{"compound": "anosovite-type Ta₃N₅", "system": "silicon at an interstitial site (Siᵢ)", "method": "r²SCAN", "distance from the Si atom to its nearest neighbour, N (charge +4) [Å]": 1.70, "distance from the Si atom to its nearest neighbour, N (charge +2) [Å]": 1.80}